{"compound": "D019 Fe3Ga", "space_group": "P63/mmc", "method": "PBE", "density [g/cc]": 8.11, "decomposition energy (negative if stable) [meV per atom]": 14, "cohesive energy [eV per atom]": 4.45, "DOS(EF) [per eV per atom]": 0.56}
{"compound": "trigonal Ni2RuC6N6", "space_group": "P-31m", "method": "r2SCAN", "density [g/cc]": 3.21, "decomposition energy (negative if stable) [meV per atom]": 243, "cohesive energy [eV per atom]": 5.76}
{"compound": "rhombohedral SnP2Se3S3", "space_group": "R3", "method": "rev-vdW-DF2", "density [g/cc]": 3.88, "decomposition energy (negative if stable) [meV per atom]": 21}
{"compound": "tetragonal Ca5Ge3", "space_group": "I4/mcm", "method": "r2SCAN", "density [g/cc]": 3.17, "decomposition energy (negative if stable) [meV per atom]": 1, "cohesive energy [eV per atom]": 3.49, "DOS(EF) [per eV per atom]": 0.21, "experiment": "density = 3.16 g/cm³ (Cr5B3 type, single crystal, X-ray density)"}
{"compound": "hexagonal Cr3KTe3", "space_group": "P63/m", "method": "PBE", "density [g/cc]": 5.44, "decomposition energy (negative if stable) [meV per atom]": -10, "cohesive energy [eV per atom]": 3.31, "DOS(EF) [per eV per atom]": 0.24}
{"compound": "monoclinic Fe2MnCa2O8", "space_group": "C2", "method": "r²SCAN+U", "density [g/cc]": 4.08, "decomposition energy (negative if stable) [meV per atom]": 38}
{"compound": "orthorhombic VTi2C2", "space_group": "Fddd", "method": "r2SCAN", "density [g/cc]": 4.96, "cohesive energy [eV per atom]": 6.66, "DOS(EF) [per eV per atom]": 0.432}
{"compound": "Mg2Ni3GaO8", "space_group": "R3m", "method": "r2SCAN", "density [g/cc]": 5.09, "cohesive energy [eV per atom]": 4.87}
{"compound": "hexagonal YLiAsH", "space_group": "P-6m2", "method": "PBE", "density [g/cc]": 4.89, "decomposition energy (negative if stable) [meV per atom]": 18, "cohesive energy [eV per atom]": 3.73}
{"compound": "Li2CrCl3F", "space_group": "C2/m", "method": "r²SCAN+U", "density [g/cc]": 2.51}
{"compound": "K2PbCl6", "space_group": "P21/c", "method": "r²SCAN+rVV10", "density [g/cc]": 3.27, "decomposition energy (negative if stable) [meV per atom]": -40, "cohesive energy [eV per atom]": 3.02}
{"compound": "GdAuSi", "space_group": "P-6m2", "method": "r2SCAN", "density [g/cc]": 9.95, "decomposition energy (negative if stable) [meV per atom]": 11, "cohesive energy [eV per atom]": 4.91, "DOS(EF) [per eV per atom]": 0.39}
{"compound": "monoclinic LiO3", "space_group": "Cm", "method": "r2SCAN", "density [g/cc]": 2.43, "decomposition energy (negative if stable) [meV per atom]": 144, "cohesive energy [eV per atom]": 3.16}
{"compound": "cubic AuCu4Ca", "space_group": "F-43m", "method": "r2SCAN", "density [g/cc]": 9.18, "decomposition energy (negative if stable) [meV per atom]": 77, "cohesive energy [eV per atom]": 3.72, "DOS(EF) [per eV per atom]": 0.45}
{"compound": "trigonal MnTl4S3", "space_group": "P3m1", "method": "r2SCAN", "density [g/cc]": 7.08, "decomposition energy (negative if stable) [meV per atom]": 80, "cohesive energy [eV per atom]": 3.08}
{"compound": "cubic double perovskite TaYbBa2O6", "method": "r2SCAN", "density [g/cc]": 8.12, "decomposition energy (negative if stable) [meV per atom]": -95, "cohesive energy [eV per atom]": 6.49}
{"compound": "orthorhombic Mn2PbO4", "space_group": "Ama2", "method": "r²SCAN+U+rVV10", "density [g/cc]": 7.33, "decomposition energy (negative if stable) [meV per atom]": 48}
{"compound": "tetragonal Co2B", "space_group": "I4/mcm", "method": "r2SCAN", "density [g/cc]": 8.28, "cohesive energy [eV per atom]": 5.40, "DOS(EF) [per eV per atom]": 0.41, "experiment": "density = 8.05 g/cm³ (tetragonal)"}
{"compound": "ScCuGe", "space_group": "P-62m", "method": "r2SCAN", "density [g/cc]": 6.23, "decomposition energy (negative if stable) [meV per atom]": -62, "cohesive energy [eV per atom]": 4.64, "DOS(EF) [per eV per atom]": 0.15}
{"compound": "hexagonal NiCsCl3", "space_group": "P63/mmc", "method": "r²SCAN+U", "density [g/cc]": 3.65, "decomposition energy (negative if stable) [meV per atom]": -56}
{"compound": "cubic Pd6RuMn", "space_group": "Fm-3m", "method": "r2SCAN", "density [g/cc]": 11.06, "decomposition energy (negative if stable) [meV per atom]": 75, "cohesive energy [eV per atom]": 4.39, "DOS(EF) [per eV per atom]": 0.59}
{"compound": "trigonal Ba2As", "space_group": "P-3m1", "method": "r²SCAN+rVV10", "density [g/cc]": 3.66, "decomposition energy (negative if stable) [meV per atom]": 79, "cohesive energy [eV per atom]": 3.57, "DOS(EF) [per eV per atom]": 0.51}
{"compound": "orthorhombic ScPrO3", "space_group": "Pnma", "method": "PBE", "density [g/cc]": 5.80, "decomposition energy (negative if stable) [meV per atom]": -31, "experiment": "density = 5.965 g/cm³ (perovskite, from unit-cell volume)"}
{"compound": "rhombohedral Sc2CuS3Cl", "space_group": "R-3m", "method": "r²SCAN+D3", "density [g/cc]": 3.32, "decomposition energy (negative if stable) [meV per atom]": 49}